Q: What does r²SCAN+rVV10 give for a neutral Ni-on-Mo antisite ($\mathrm{Ni_{Mo}}$) in orthorhombic MoNiB$_{2}$ (Pnma) (32 atoms per supercell)?
A: The DOS near E$_{F}$ (about ±0.4 eV) is 0.341 states/eV per atom.

Q: What does HSE06 give for rhombohedral Sc$_{4}$RhZnGa$_{2}$ (R$\bar{3}$m)?
A: The DOS near E$_{F}$ (about ±0.4 eV) is 0.380 states/eV per atom.

Task: estimate the r²SCAN+rVV10 result for a neutral Ni monovacancy ($\mathrm{V_{Ni}}$) (8-fold site) in tetragonal Ni$_{6}$AuCu$_{2}$Sn$_{3}$ (I4/mmm) (24 atoms per supercell).
Answer: DOS near E$_{F}$ (about ±0.4 eV) 0.551 states/eV per atom

Q: What does r2SCAN give for La replacing Ti ($\mathrm{La_{Ti}}$) (6-fold site) in alpha-Ti$_{3}$C$_{2}$Si (16.7% La-doped)?
A: The DOS near E$_{F}$ (about ±0.4 eV) is 0.256 states/eV per atom.